DFT results

C₃H₁₀NO₅P (P2₁/c, #14) was studied in r²SCAN+rVV10, where its electrons per atom (filled shells, C 2p) equals 2.6, its band centre from the valence band top (filled shells, C 2p) equals -4.80 eV, its electrons per atom (filled shells, H 1s) equals 0.6, its band centre from the valence band top (filled shells, H 1s) equals -5.51 eV, its electrons per atom (filled shells, P 3p) equals 1.7 and its band centre from the valence band top (filled shells, P 3p) equals -4.64 eV.
Within r²SCAN+rVV10, C₁₆H₁₂Ag₂N₈ (P-1, #2) is found to have an electrons per atom (filled shells, H 1s) of 0.7 and a band centre from the valence band top (filled shells, H 1s) of -5.39 eV.